formula, theory, remark, result
"amorphous silicon-carbon-nitrogen (5 at.% Si, 90 at.% C and 5 at.% N, density 3.523 g/cm³)", r2SCAN+rVV10, a learned potential made the glass, Young's modulus 857 GPa; mean coordination 3.97; mean bond length 1.570 Å; formation energy 0.588 eV/atom; pressure 23 GPa
"a-SiCNH (atomic ratio Si:C:N:H = 20:31:15:34, density 2.507 g/cm³)", r2SCAN+rVV10, a learned potential made the glass, Young's modulus 203 GPa; mean coordination 3.67; mean bond length 1.724 Å; formation energy -0.207 eV/atom; pressure 8.3 GPa
"amorphous silicon-carbon-oxygen-hydrogen (10 at.% Si, 30 at.% C, 10 at.% O and 50 at.% H, density 1.968 g/cm³)", r2SCAN+rVV10, a learned potential made the glass, Young's modulus 79.5 GPa; mean bond length 1.657 Å; formation energy -0.467 eV/atom; pressure 7.3 GPa
amorphous H41B30C15N14 at 1.856 g/cm³, r2SCAN+rVV10, a learned potential made the glass, Young's modulus 128 GPa; mean coordination 3.74; mean bond length 1.554 Å; formation energy -0.235 eV/atom; pressure 8.3 GPa